## GaPO4 (C2221), (110) surface, 9.9 Å film
PBEsol results
ionization energy: 8.12 eV